Calculated properties

formula	functional	reactant Te-O distance to the leaving group [Å]	total WMBO to the leaving ligand	relaxed force constant of the bond that breaks [N/m]	net charge on the dissociating ligand in the undissociated reactant from Bader analysis [e]	electronic dissociation energy to unrelaxed fragments [kJ mol⁻¹]
the gas-phase reaction TeCl(OMe) → TeCl + OMe	PBE0-D3(BJ)	1.933	0.85	341	-0.53	248
gas-phase reaction Te(OSiMe3)2 → Te(OSiMe3) + OSiMe3	PBE0-D3(BJ)	1.937	0.81	334	-0.57	310